Computed values

1. Cs2MgPbTe4 (space group I-42m): PET-OMat-S (machine-learned potential) ΔH_f -0.70 eV atom⁻¹